Simulation summary

We ran PBEsol on a P_O center (site 1 of 4) in AlTaO4 (aluminum orthotantalate) [C2/m] (1/24 substitution) and found that its substitution energy is 8.46 eV. When a (010)-oriented surface of Na2CdCl4 [Pbam] (17.7 Å thick layer) is calculated with PBE, the computed band gap is 3.92 eV. When a (010) film of CaZrSi2 (about 8 Å thick (on the ordered crystal's own axes), with La for the outermost Ca) is calculated with PBE, the mean distance to the nearest neighbour is 2.647 Å, the height between the outermost atoms is 6.822 Å and the distance from a replaced site to the nearest atom of the rest of the film is 2.979 Å. We ran PBE on a (0001)-oriented surface of TaGeSi [P3212] (11.2 Å thick layer) and found that its mean distance to the nearest neighbour is 2.600 Å, its distance between the film's outermost nuclei is 9.427 Å and its shortest distance between two atoms is 2.533 Å. We ran r2SCAN+D3(BJ) on a Sb_In center (6-fold site) in In2GaSeS3 [P3m1] (1/8 substitution) and found that its substitution energy is 1.59 eV. We ran PBEsol on a (110)-oriented surface of cubic tantalum(IV) carbide (9.4 Å thick layer) and found that its surface energy is 3.58 J/m2. Measurements on TaC (phase not stated) find a mean surface energy of 1.29 J/m² (1373 K). When Sn substituting for Sb in InAlPSb [R3m] (1 in 7) is calculated with PET-MAD-S 1.6 (machine-learned potential), the substitution energy is 0.88 eV. When Sc substituting for Zr in HfZrN2 [P-1] (1 in 8) is calculated with PBE, the substitution energy is -0.68 eV.